First-principles data

| Formula | Space group | Functional | Remark | Energy of mixing from CuGa3As2Te2 and CuGa3P2Te2 in the P-4m2 structure [meV/atom] |
|---|---|---|---|---|
| Cu2Ga6As3PTe4 | Fmm2 | DFT-LDA | doubtful: it includes the strain energy of another functional's geometry | 1.242 |